r2SCAN+rVV10 gives BaRhBi (C2/m) a formation energy of -0.69 eV per atom.